Task: estimate the r²SCAN+rVV10 result for strontium magnesium bismuth iodide (Sr$_7$MgBi$_4$I$_4$) (Pc).
Answer: mass density 5.23 g/cm3, energy above the convex hull of competing phases 26 meV atom⁻¹ and cohesive energy 3.35 eV per atom

Q: What does DFT (r2SCAN) give for Hf4Ti10N15 (P4/n)?
A: The mass density is 7.67 g/cm3, the energy above the convex hull of competing phases is 37 meV atom⁻¹, the cohesive energy is 6.86 eV per atom and the DOS at E$_F$ is 0.32 per eV per atom.

Task: estimate the learned potential, on a structure that it relaxed and DFT didn't result for the (111) facet of scandium indium oxide (Sc$_3$InO$_6$) (Ia$\bar{3}$) (slab: large).
Answer: OH adsorption energy from a machine learning potential (structure relaxed with that potential, not DFT) 1.38 eV

Q: What does r²SCAN+U give for MnTa2(P2O7)3 (P21/c) (remark: the magnetic order is undecided)?
A: The magnetization M is 0.17 μB/atom.

Task: estimate the DFT (r2SCAN) result for P$_2$Re$_2$Si (Pbcn).
Answer: mass density 10.88 g/cm3, cohesive energy 5.62 eV per atom and DOS at E$_F$ 0.009 per eV per atom

Q: What does DFT (r2SCAN) give for the (130) facet of thorium hafnium nitride (ThHf$_2$N$_4$) (Cmcm)?
A: The VBM depth below vacuum is 3.39 eV.

Task: estimate the r²SCAN, from the Fermi surface result for TaCo$_4$Al$_3$ intermetallic (I4/mmm).
Answer: average plasma frequency ω$_p$ 3.36 eV

Q: What does DFT (r2SCAN) give for magnesium mercury aluminum selenide (Mg$_2$HgAl$_2$Se$_6$) (C2)?
A: The magnetization M is 0.00 μB/atom.